DFT results

low-density a-InGaZnO$_4$ model with ρ = 5.53 g·cm⁻³, O atom (bonded to 1 In and 3 Zn at 1.93 to 2.10 Å), defect-free quenched configuration #3 by r²SCAN (remark: such values missed their lab check; a learned potential made the glass) => ¹⁷O NMR quadrupolar coupling parameter C_Q 1.93 MHz, quadrupolar asymmetry parameter η$_Q$ 0.37